First-principles data

DD-r²SCAN predicts that a zirconium substitutional on magnesium (ZrMg) in B1 magnesium oxide (net spin moment: 1 μB for charge +1, 2 μB for charge 0) (remark: the carrier changes its orbital on the way; such barriers missed their lab check, and real ones can be far lower) has a Marcus capture barrier (electron capture at charge +1) of 0.02 eV.
DD-PBE0 predicts that interstitial F in amorphous InGaZnO4 (remark: a learned potential made the glass; not checked against measurements; a lower hop is often missed; one hop doesn't show how mobile it is) has a standard deviation over sites of the lowest single-hop barrier (charge -1, F moves to another place) of 0.38 eV.